Task: estimate the DFT (r2SCAN) result for O_i in amorphous InGaZnO4 with a low mass density of 5.24 g/cm³ (charge 0, as a peroxide ion, with O bonded to Ga at 1.93 Å, Zn at 2.25 Å, In at 2.48 Å, and O bonded to Zn at 2.11 Å, In at 2.15 Å, Zn at 2.38 Å) (remark: a learned potential made the glass).
Answer: length of the O-O bond 1.503 Å, highest harmonic frequency from a partial Hessian of the defect atoms only 856 cm^-1 and mean q_Bader of that O -0.71 e